First-principles data

crystal & symmetry & system & theory & remark & result \\
\hline
zirconium monosilicide & F-43m & at 12 GPa & LDA & doubtful: the average over energy may be far from the value at the Fermi level itself, and can even change the other way & density of states within about 0.2 eV of the Fermi level 0.675 states/eV per atom \\
MoIrCoNi & Pmmm & - & GGA-PBE & - & density of states within about 0.2 eV of the Fermi level 1.074 states/eV per atom; mean Fermi velocity 2.434 10⁵ m/s \\
ordered PtGe$_{0.5}$Si$_{0.5}$ & P4/mmm & on the lattice of Ni2GeSi & WC & - & density of states within about 0.2 eV of the Fermi level 0.346 states/eV per atom; mean Fermi velocity 8.489 10⁵ m/s \\
NaBi & P4/mmm & - & GGA-PBEsol & - & density of states within about 0.2 eV of the Fermi level 0.358 states/eV per atom; mean Fermi velocity 10.59 10⁵ m/s \\
SrRu2ZrO6 & R32 & on the lattice of SrFe2ZrO6 & GGA-PBEsol & - & density of states within about 0.2 eV of the Fermi level 0.656 states/eV per atom; spin polarisation near the Fermi level -18.37 %; largest spin moment on one atom 0.333 μB \\
HgCuH$_2$O$_2$ & P-4m2 & - & GGA-PBE & - & density of states within about 0.2 eV of the Fermi level 0.179 states/eV per atom \\
rock-salt indium antimonide & Fm-3m & - & revPBE+D3(BJ) & - & density of states within about 0.2 eV of the Fermi level 0.626 states/eV per atom; mean Fermi velocity 9.751 10⁵ m/s \\
AlBiNb$_{6}$ & Pm$\bar{3}$ & - & optB88-vdW & - & density of states within about 0.2 eV of the Fermi level 1.286 states/eV per atom \\
C15 SrIr$_2$ & - & - & WC & - & density of states within about 0.2 eV of the Fermi level 1.022 states/eV per atom \\
TiNbRu4Al2 & P4/mmm & +2% biaxial strain in the (001) plane, other dimensions held & vdW-DF & - & density of states within about 0.2 eV of the Fermi level 0.682 states/eV per atom; energy relative to the unstrained cell 16.67 meV/atom; mean in-plane stress, positive in tension 8.350 GPa \\
CoNiTe$_2$ & P-3m1 & +2% uniaxial strain along [0001], other dimensions held & LDA & - & density of states within about 0.2 eV of the Fermi level 0.832 states/eV per atom; mean Fermi velocity 3.217 10⁵ m/s \\
PtNiSi & P3m1 & - & revTPSS & - & density of states within about 0.2 eV of the Fermi level 0.396 states/eV per atom \\
Ti$_2$Ta$_2$Ru$_5$Al & Amm2 & -1% uniaxial strain along [001] & GGA-PBEsol & doubtful & density of states within about 0.2 eV of the Fermi level 0.339 states/eV per atom \\
ordered Ir$_2$In$_{0.5}$Al$_{0.5}$B$_2$ & C2/m & - & GGA-PBEsol & - & density of states within about 0.2 eV of the Fermi level 0.162 states/eV per atom \\
dihafnium nitride & P4$_2$/mnm & +3% uniaxial strain along [001], other dimensions held & r²SCAN & - & density of states within about 0.2 eV of the Fermi level 0.424 states/eV per atom \\
Sn$_5$Bi$_3$ & R3m & - & LDA & - & density of states within about 0.2 eV of the Fermi level 0.443 states/eV per atom \\
NbPCl & P-6m2 & - & PBE+D3(BJ) & - & density of states within about 0.2 eV of the Fermi level 0.476 states/eV per atom \\
IrWO$_5$ & Amm2 & - & GGA-PBE & - & density of states within about 0.2 eV of the Fermi level 0.261 states/eV per atom; largest spin moment on one atom 0.000 μB \\
KZn2Al2 & I4/mmm & - & LDA & - & density of states within about 0.2 eV of the Fermi level 0.462 states/eV per atom \\
Ca$_{2}$O$_{6}$RuSn & I4/m & - & GGA-PBEsol & - & density of states within about 0.2 eV of the Fermi level 0.504 states/eV per atom; spin polarisation near the Fermi level -99.78 %; largest spin moment on one atom 1.395 μB \\
Ti$_2$IrPdSi$_4$ & Pm & +1.5% uniaxial strain along [010], other dimensions held & GGA-PBE & - & density of states within about 0.2 eV of the Fermi level 0.571 states/eV per atom; energy relative to the unstrained cell 2.362 meV/atom; uniaxial stress, positive in tension 3.553 GPa \\
SnPbSi & P3m1 & - & GGA-PBE & - & density of states within about 0.2 eV of the Fermi level 0.250 states/eV per atom \\
ScSbSeTe$_2$ & Imm2 & - & GGA-PBEsol & - & density of states within about 0.2 eV of the Fermi level 0.443 states/eV per atom \\
ordered Zr$_{0.5}$Ti$_{0.5}$N & P-6m2 & - & LDA & - & density of states within about 0.2 eV of the Fermi level 0.287 states/eV per atom \\
Mg7Al & P-6m2 & - & vdW-DF-cx & - & density of states within about 0.2 eV of the Fermi level 0.410 states/eV per atom \\
LiLu$_2$ZnIn$_2$ & P-6m2 & - & GGA-PBE & - & density of states within about 0.2 eV of the Fermi level 0.766 states/eV per atom \\
Ga$_2$NSb & R3m & - & r²SCAN & - & density of states within about 0.2 eV of the Fermi level 0.288 states/eV per atom; mean Fermi velocity 5.415 10⁵ m/s \\
ordered Si$_{0.5}$Ge$_{0.125}$Sn$_{0.375}$ & Cm & -4.5% biaxial strain in the (001) plane & SCAN & - & density of states within about 0.2 eV of the Fermi level 0.168 states/eV per atom \\
Zr$_2$Al & I4/mcm & on the lattice of Zr2Fe & LDA & - & density of states within about 0.2 eV of the Fermi level 0.975 states/eV per atom \\
HfMo2Si6 & C222 & - & GGA-PBEsol & doubtful: the average over energy may be far from the value at the Fermi level itself, and can even change the other way & density of states within about 0.2 eV of the Fermi level 0.284 states/eV per atom \\
LiMgAuSn & F-43m & - & r²SCAN & - & density of states within about 0.2 eV of the Fermi level 0.145 states/eV per atom \\
CeYCo$_4$Si$_4$ & C2/m & -1% biaxial strain in the (001) plane & LDA & doubtful & density of states within about 0.2 eV of the Fermi level 0.857 states/eV per atom \\